A neutral vacancy on the zinc sublattice (VZn) in Ca2ZnN2 (I4/mmm) (periodic cell with 25 atoms) was studied in SCAN (remark: doubtful: the moment doesn't fit the electron count, so bands are partly filled on this k-mesh), where its M_tot per cell equals 1.816 Bohr magnetons and its largest on-site spin moment equals 0.507 Bohr magnetons.
The (10-11) surface of ilmenite NiTiO3 (R-3) (8.4 Å film) was studied in PBE, where its total magnetic moment per atom equals 0.40 μB per atom.
the (001) rock-salt KCl surface (Fm-3m) (15.6 Å thick layer) was studied in PBEsol, where its CBM depth below vacuum equals 1.21 eV. As measured, KCl (Fm-3m) has an electron affinity of 0.4 eV.
Within PBEsol, a neutral Y vacancy in YSc4N5 (I4/m) (40-atom cell) (remark: doubtful) is found to have a M_tot per cell of 0.253 Bohr magnetons and a largest on-site spin moment of 0.031 Bohr magnetons.